Calculated properties

With HSE06, we obtain for MoMnCo6 (space group P-6m2) (remark: doubtful) a ΔEf of 0.1 eV/atom. With PBEsol, we obtain for Co4PtCu4 (space group I4/mmm) a ΔEf of 0.1 eV/atom. Calculations on HfPt2Se3Te3 (space group No. 8) with rev-vdW-DF2 yield a ΔEf of -0.5 eV/atom. With SevenNet-l3i5 (machine-learned potential), we obtain for BaAgTeF (space group No. 129) a ΔEf of -2.0 eV/atom.